Computed values

HSE06 (partly with r2SCAN force constants) + T-matrix and Boltzmann transport gives Ba on Si's site in 3C-SiC [F-43m] (charge +2, 4 unpaired electrons, no free-carrier scattering, 1e20 defects/cm³) (remark: the same calculation in r2SCAN missed its lab check on dopants that give free carriers; the defect's scattering is probably a little low; leaves out scattering by the defect's spin or reorientation) an average inverse phonon lifetime due to defects at 2 THz of 5.9 ns⁻¹, an average inverse phonon lifetime due to defects at 3 THz of 1100 ns⁻¹, an average inverse phonon lifetime due to defects at 4 THz of 78 ns⁻¹, an average inverse phonon lifetime due to defects at 6 THz of 50 ns⁻¹, an average inverse phonon lifetime due to defects at 8 THz of 120 ns⁻¹ and an average inverse phonon lifetime due to defects at 12 THz of 110 ns⁻¹.